Calculated properties

We ran hybrid DFT (HSE06) on monoclinic Y2Hf2N3(0 0 1) (C2/m) (16.4 Å film) and found that its N(E) within ~0.2 eV of E_F is 0.324 states/eV per atom.
We ran HISS on a neutral H interstitial in LaGa6Al (P4/mmm) (32-atom cell) and found that its N(E) within ~0.4 eV of E_F is 0.271 states/eV per atom.
When Pt substituting for Si in Ni3Si (Pm-3m) (1 in 8) is calculated with DFT (r2SCAN), the substitutional energy is 2.5 eV.
When a cadmium-on-silver substitution (Cd_{Ag}) in tetragonal BaMg2AgZn (I4mm) (1 in 9) is calculated with MACE-MPA-0 (machine-learned potential), the substitutional energy is 0.1 eV.
When a copper-on-rhodium substitution (Cu_{Rh}) (next to 1 P) in tetragonal Rh2Ni2AsP (P4mm) (1 in 8) is calculated with vdW-DF-C09 (remark: doubtful: it includes the strain energy of another functional's geometry), the substitutional energy is 1.6 eV.
When monoclinic sodium cyanamide(1 0 0) (C2/m) (11.8 Å film) is calculated with DFT (LDA) (remark: doubtful: it includes the strain energy of another functional's geometry), the surface energy is 0.7 J/m2.
When orthorhombic Mg3PdAu (Cmcm) is calculated with TM (remark: doubtful: it includes the strain energy of another functional's geometry), the E_f is -0.5 eV/atom.
When the (100) surface of NbFe4B2 (Cmmm) (8.4 Å film) is calculated with HSE12s, the magnetization M is 1.7 Bohr magnetons per atom.
We ran hybrid DFT (HSE06) on rhombohedral BaPbZr2O6 (R3) and found that its computed VBM–CBM gap is 4.5 eV.
When a neutral rubidium monovacancy (V_{Rb}) in tetragonal Rb2NiF5 (P4/mmm) (32-atom cell) is calculated with DFT (r2SCAN), the computed maximum bandgap in the neighbourhood of the Fermi energy is 0.568 eV and the computed energy gap between occupied and unoccupied states is 0.000 eV.
When O substituting for N (site 6 of 6) in Hf4Zr3CN6 (Cm) (1 in 18) is calculated with DFT (r2SCAN), the substitutional energy is -1.2 eV.
When tetragonal CuInSn2 (P4/mmm) is calculated with DFT-PBEsol (remark: without LO-TO splitting), the highest optical phonon frequency at Γ is 122 cm-1.